Crystal; Case; Theory; Remark; Thermodynamic threshold (T = 0 K) [eV]
gas-phase dissociative ionization e⁻ + Hf(SiMe3)Cl3 → HfCl3 + SiMe3⁺ + 2 e⁻; -; r2SCAN-D4//ωB97X-D3(BJ); not checked against measurements; 8.82
gas-phase electron-impact dissociative ionization e + TiI₃ → TiI₂⁺ + I + 2e; -; CCSD(T)//ωB97X-D3(BJ); "not checked against measurements; some of this molecule's thresholds have a large triples correction; includes a large, rough spin-orbit shift"; 10.72
gas-phase dissociative ionization e⁻ + GaMe2(PH3) → GaMe(PH3) + CH3⁺ + 2 e⁻; -; B2GP-PLYP-D3(BJ)//ωB97X-D3(BJ); not checked against measurements; 11.32
gas-phase dissociative ionization e⁻ + Ti(C5Me5)(OMe) → Ti(C5Me5) + OCH3⁺ (rearranged) + 2 e⁻; -; B2GP-PLYP-D3(BJ)//ωB97X-D3(BJ); "not checked against measurements; a ground state's spin is unsure"; 12.28
gas-phase dissociative electron attachment e⁻ + isoprene → CH2CHCCH2⁻ + CH3; parent molecule: 2-methyl-1,3-butadiene; ωB97M-V//ωB97X-D3(BJ); not checked against measurements; 3.13
the gas-phase dissociative ionization e⁻ + HfOI → HfO⁺ + I + 2 e⁻; -; B2GP-PLYP-D3(BJ)//ωB97X-D3(BJ); not checked against measurements; 10.69
gas-phase dissociative electron attachment e⁻ + TaPhF4 → TaPhF3 + F⁻; -; r2SCAN-D4//ωB97X-D3(BJ); not checked against measurements; 2.93
CH₂F + I⁻ channel of DEA to gaseous CH₂FI; -; CCSD(T)//ωB97X-D3(BJ); not checked against measurements; -0.72